Simulation summary

Crystal	System	Theory	Remark	ΔG‡ at 25 °C (maximum rise in G from the reactants or any prior minimum) [kJ mol⁻¹]	log₁₀(k$_{TST}$/s⁻¹) per bond (pure H₂O, 25 °C)
Sc-O bond breaking by H2O in the water-solvated Sc(OH)$_2$(H$_2$O)-OSc(OH)$_2$(H$_2$O) cluster model of Sc$_2$O$_3$	hydrolyzed in pure water, 3 more waters included explicitly	ωB97M-V/C-PCM//B3LYP-D4	this method missed its lab check; the metal has fewer neighbors than in many solids, so may react far more easily than its film; the metal may hold too few waters; ωB97M-V's barriers on metals are below measured ones; forms with a further bridge, which can be much lower, were left out	38.6	6.0